DFT results

[r2SCAN+rVV10] α-cristobalite SiO2(101) surface with 4.9 single silanol groups per nm², band of the O-H stretch of hydrogen-bonded OH bonded to Si (one mode per cell) at the reacting site before the step O-HfCl3* + MeNH2 → O-HfCl2(NHMe)* + HCl (earlier: HfCl4 binds at O-H and loses Cl as HCl), simulation cell of 1.6 nm² (remark: not checked against measurements): absolute IR intensity A per cell (E-field perpendicular to the surface) = 110 km/mol